Computed values

compound, case, functional, remark, result
gaseous VS⁻, "triplet, anion of: vanadium monosulfide", ωB97X-D3(BJ), a ground state's spin is unsure, R_V–S 2.109 Å
gaseous VS2, name: vanadium disulfide, ωB97X-D3(BJ), -, V–S distance (center to ligand) 2.008 Å; S–V–S angle 114 deg